When Ba2AuO3 (#63) is calculated with r²SCAN, the E(VB) − E(VB−1) is 0.00 eV.
When C6H16MgO8 (#14) is calculated with r²SCAN+rVV10, the E(VB) − E(VB−1) is 0.00 eV.
When CsNaHgSe2 (#67) is calculated with r²SCAN+rVV10, the E(VB) − E(VB−1) is 0.02 eV.
We ran r²SCAN+rVV10 on Nb3SeICl6 (#156) and found that its E(VB) − E(VB−1) is 0.01 eV.
We ran r²SCAN on BaNdZn3GaO7 (#186) and found that its E(VB) − E(VB−1) is 0.00 eV.
We ran r²SCAN+rVV10 on GaPSe4 (#16) and found that its E(VB) − E(VB−1) is 0.29 eV.
When K3Pm2DyTe6 (#12) is calculated with r²SCAN+rVV10, the E(VB) − E(VB−1) is 0.00 eV.
We ran r²SCAN on Y3AsO6 (Cmc21) and found that its E(VB) − E(VB−1) is 0.00 eV.
We ran r²SCAN on Ca2Cd2As3 (#12) and found that its E(VB) − E(VB−1) is 0.23 eV.
We ran r²SCAN on chopinite Mg3(PO4)2 (P21/c) and found that its E(VB) − E(VB−1) is 0.00 eV.
We ran r²SCAN+rVV10 on ordered Rb0.5K0.5TlBr2 (#10) and found that its E(VB) − E(VB−1) is 0.14 eV.
When C26H36N2O2 (#2) is calculated with r²SCAN+rVV10, the E(VB) − E(VB−1) is 0.12 eV.
We ran r²SCAN+rVV10 on Ba2La2Se5 (#64) and found that its E(VB) − E(VB−1) is 0.00 eV.
We ran r²SCAN on LiNdGeO4 (#60) and found that its E(VB) − E(VB−1) is 0.00 eV.
When NH4Mg(HSO4)(SO4)·2H2O (#2) is calculated with r²SCAN+rVV10, the E(VB) − E(VB−1) is 0.09 eV.
When Cs2KInH6 (#225) is calculated with r²SCAN, the E(VB) − E(VB−1) is 0.00 eV.
When Rb4Sm3BiSe8 (R-3m) is calculated with r²SCAN+rVV10, the E(VB) − E(VB−1) is 0.00 eV.
When SrAlSiN3 (#4) is calculated with r²SCAN, the E(VB) − E(VB−1) is 0.61 eV.
We ran r²SCAN+rVV10 on SrYCuTe2Se (#63) and found that its E(VB) − E(VB−1) is 0.00 eV.
When UOF4 (R3m) is calculated with r²SCAN, the E(VB) − E(VB−1) is 0.00 eV.
When Fr5BrF4 (C2/m) is calculated with r²SCAN+rVV10, the E(VB) − E(VB−1) is 0.22 eV.
When KTl2AsBr6 (R-3) is calculated with r²SCAN+rVV10, the E(VB) − E(VB−1) is 0.14 eV.
When K2PbRh2O6 (#12) is calculated with r²SCAN, the E(VB) − E(VB−1) is 0.00 eV.
We ran r²SCAN+rVV10 on C22H14Br2N2 (Pnc2) and found that its E(VB) − E(VB−1) is 0.00 eV.